Simulation summary

KCuO2 (space group Cmcm), temperature: 300 | Boltzmann equation in PET-MAD, on a structure that the potential relaxed and DFT didn't | relative coherence contribution to the lattice thermal conductivity at 300 K (BTE, machine-learned potential): 7 % | Γ_4ph/Γ_total of heat-carrying modes (300 K, BTE, ML potential): 19 % | Λ at κ_cum/κL = 0.5 (MLP-based phonon BTE, 300 K): 5.1 nm
ordered K2Hf0.5Ti0.5O3 (space group No. 8) | DFT-r2SCAN | high-frequency dielectric constant ε∞ (r2SCAN): 2.99